When tetragonal Sr<sub>2</sub>MnSi<sub>2</sub>O<sub>8</sub> (space group P4bm) is calculated with r²SCAN, the largest on-site spin moment is 2.670 μB.

When trigonal Al<sub>3</sub>P<sub>2</sub>As (space group P3m1) is calculated with LDA, the lowest zone-center optical phonon frequency (negative if imaginary) is 78.16 1/cm.